Computed values

Compound  Method  Energy of formation from the binary constituents [meV atom⁻¹]
Ga4AsSb3 strained by +1.8%  GGA-PBEsol  22.1
3 × 10¹⁶ cm⁻³ doped, 1 µm thick InP layer  GGA-PBEsol  0.0
1.55 µm layer of doped (1 × 10¹⁵/cm³) Al3GaSb4  GGA-PBEsol  3.1
Ga3InAs4 at −1.5% strain  GGA-PBEsol  17.3
InSb strained by −0.3%  GGA-PBEsol  0.0
10 µm wurtzite AlGa3N4 layer with a doping concentration of 6×10¹⁶ cm⁻³  GGA-PBEsol  4.1
6-µm-thick diamond-cubic carbon drift layer doped at 4×10¹⁵ cm⁻³  GGA-PBEsol  0.0
1 µm layer of doped (1 × 10¹⁵/cm³) Al3GaAs3Sb  GGA-PBEsol  54.0
GaSb strained by +1.45%  GGA-PBEsol  0.0
GaIn3As3Sb strained by −1.2%  GGA-PBEsol  36.0
2.2 × 10¹⁶ cm⁻³ doped, 1.4 µm thick Al4AsSb3 layer  GGA-PBEsol  23.0
1 × 10¹⁶ cm⁻³ doped, 1.8 µm thick GaP layer  GGA-PBEsol  0.0
layer of sphalerite-structure BP 6 micrometres thick containing 2 × 10¹⁵ dopants per cubic centimetre  GGA-PBEsol  0.0
1.4 µm of Al4As3Sb, doped to 3e16 cm⁻³  GGA-PBEsol  27.3
0.5 µm layer of doped (2 × 10¹⁵/cm³) AlGaAs2  GGA-PBEsol  4.4
4 µm of 3C-BN, doped to 4e15 cm⁻³  GGA-PBEsol  0.0
Ga2In2As2PSb strained by −2%  GGA-PBEsol  72.2
7 µm wurtzite SiC layer with a doping concentration of 1×10¹⁶ cm⁻³  GGA-PBEsol  0.6
AlIn3Sb4 strained by +0.8%  GGA-PBEsol  4.7
1.4 µm layer of doped (1 × 10¹⁵/cm³) AlGa3As2P2  GGA-PBEsol  17.3
3C-AlGaN2 (thickness 7 µm, doping 1e16 cm⁻³)  GGA-PBEsol  16.0
layer of sphalerite-structure GaInN2 20 micrometres thick containing 2 × 10¹⁵ dopants per cubic centimetre  GGA-PBEsol  55.7
GaInSb2 at −1.9% strain  GGA-PBEsol  15.6
0.7 µm layer of doped (1 × 10¹⁵/cm³) AlAs  GGA-PBEsol  0.0